Ga2Al2NP3 in P1, neutral Ga vacancy (next to 4 P), vs. pure elements, 32 atoms/cell
functional: WC
remark: doubtful: it includes the strain energy of another functional's geometry
defect formation energy: 3.46 eV

In2Ga6AsSb7 in Cm, neutral Sb vacancy (site 1 of 7), vs. pure elements, 48 atoms/cell
functional: r²SCAN+rVV10
remark: doubtful
defect formation energy: 3.21 eV

Cd3ZnSSe3 in Amm2, neutral Cd vacancy (next to 1 S and 3 Se), vs. pure elements, 32 atoms/cell
functional: DFT (PBEsol)
defect formation energy: 3.39 eV

KIBr6 in P-1, neutral interstitial O atom, vs. pure elements, 24 atoms/cell
functional: DFT (LDA)
remark: doubtful: it includes the strain energy of another functional's geometry
defect formation energy: -0.09 eV

H4MnPO5F in P-1, neutral O vacancy (site 5 of 5), vs. pure elements, 24 atoms/cell
functional: r²SCAN+rVV10
defect formation energy: 4.64 eV

NaCl-type KH, neutral H vacancy, H-rich case, periodic cell with 32 atoms
functional: MACE-MPA-0 (machine-learned potential)
defect formation energy: 0.78 eV

LaCu2F8 in I422, neutral interstitial Xe atom, vs. pure elements, 33 atoms/cell
functional: DFT (PBEsol)
defect formation energy: 1.35 eV

In5AlAs3Sb3 in Pm, neutral In vacancy (site 2 of 5), vs. pure elements, 24 atoms/cell
functional: vdW-DF3-opt2
remark: doubtful: it includes the strain energy of another functional's geometry
defect formation energy: 2.33 eV

ScBi2S4Br in C2/m, neutral S on the Bi site, vs. pure elements, 48 atoms/cell
functional: DFT (r2SCAN)
defect formation energy: 3.01 eV

Au4In3Sb in I4/mmm, neutral Au vacancy (next to 5 In and 1 Sb), vs. pure elements, 32 atoms/cell
functional: OFR2
remark: doubtful: it includes the strain energy of another functional's geometry
defect formation energy: 0.73 eV

Be3HgZn2Te6 in P3m1, neutral Te vacancy (next to 3 Be and 1 Zn), vs. pure elements, 36 atoms/cell
functional: r²SCAN+D4
remark: doubtful: it includes the strain energy of another functional's geometry
defect formation energy: 4.06 eV

HfPt3Se8 in P-3m1, neutral Pt vacancy (site 2 of 2), vs. pure elements, 36 atoms/cell
functional: HSE06+D3(BJ)
remark: doubtful: it includes the strain energy of another functional's geometry
defect formation energy: 4.39 eV